First-principles data

BN in F-43m, C on B's site next to O on N's site, charge +1, spin 1/2, about C3v symmetry, nucleus: B with 1 O at 1.53 Å and 3 N at 1.53 to 1.55 Å, 2.91 Å from the atom with the most spin, mean of 3 alike / HSE06 hybrid DFT (remark: in a test radical the isotropic part was over 25% off the all-electron value) / isotropic ¹¹B hyperfine coupling a -1.25 MHz / axial ¹¹B hyperfine coupling b (A∥ = a + 2b) 1.07 MHz